- amorphous Ga-Zn oxide (Ga:Zn = 1:2), Zn atom (bonded to 4 O; 3.56 Å from the defect) at interstitial H (charge +1; as a hydroxyl; nearest metals Zn at 2.2 Å, Ga at 2.5 Å, Zn at 2.5 Å, Zn at 2.9 Å and Ga at 3.0 Å): HSE06 on r2SCAN geometries (remark: such values missed their lab check; a learned potential made the glass; the sign means little, as η is near 1) ⁶⁷Zn quadrupole coupling C_Q (eQV_zz/h) -20.2 MHz
- a shorted capacitor of polar (Pca21) ZrO2 (111) between Ru(0001) electrodes, 6 cation planes thick, hcp Ru strained to fit the film, abrupt single-domain model, polarization counted from cubic fluorite, with 1/2 H added for each outermost cation at its top interface, polarized toward the top interface: PBEsol on r2SCAN+rVV10 geometries (remark: not checked against measurements; includes any change in the interface's reconstruction) energy change from the stoichiometric interface, relative to H2 at 0 K, uncorrected -0.58 eV per H added